DFT results

Mg2B in P-3m1
functional: r2SCAN+SOC
near-Fermi-level density of states (DOS, window half-width ≈ 0.2 eV): 0.279 states/eV per atom

RbLiHgF6 in P312
functional: DFT-LDA
cell volume per atom: 15.8 Å³/atom

NiMnCr4Se8 in F-43m
functional: DFT-LDA
remark: doubtful: it includes the strain energy of another functional's geometry
ΔHf: -0.28 eV per atom

Cr4In in I4/m
functional: PBEsol+DMFT
largest lasting magnetic moment of any d shell in the paramagnetic regime: 0.279 μ_B
maximum short-time (τ = 0) d-shell moment: 2.028 μ_B
quasiparticle mass enhancement: 1.372

RbSrCO3F in P-6m2, +1% biaxial strain in the (10-10) plane
functional: HSE06+BSE
Eb (lowest direct exciton): 1.983 eV
real part of the complex refractive index at 589 nm with excitonic effects: 1.610

ordered TaGe0.25Si1.75 in P4mm
functional: DFT (PBEsol)
ΔHf: -0.47 eV per atom

CaCuMnGe2 in I-4m2
functional: r2SCAN meta-GGA
D_calc: 5.555 g/cm3
average nearest-neighbor distance: 2.634 Å
unit-cell parameter a: 4.153 Å
c lattice constant: 10.53 Å
Cu-site bond length averaged over the 4 nearest neighbours: 2.494 Å

NbAuAl2 in P4/mmm, +2% biaxial strain in the (100) plane
functional: DFT (PBEsol)
near-Fermi-level density of states (DOS, window half-width ≈ 0.2 eV): 0.357 states/eV per atom
mean Fermi velocity ⟨vF⟩: 4.733 10⁵ m/s
elastic strain energy: 8.597 meV per atom
mean in-plane stress (negative in compression): 4.159 GPa